First-principles data

amorphous mixed oxide of indium, gallium and zinc in the atomic proportions 3:2:1, In atom (bonded to 5 O; 2.68 Å from the defect) at interstitial H (charge -1; as H on metal; nearest metals In at 1.9 Å, In at 1.9 Å, Zn at 2.3 Å, In at 2.7 Å and Ga at 3.3 Å) | r²SCAN (remark: not checked against measurements; a learned potential made the glass; usually not the lowest form at this charge; without the cell's charged background, about 0.2 eV higher per unit of positive charge; with the core hole its sign may differ) | initial-state In 1s binding energy relative to the average for indium in the defect-free film: -0.17 eV | In 1s BE shift (initial state only, same atom, defective minus pristine): 0.00 eV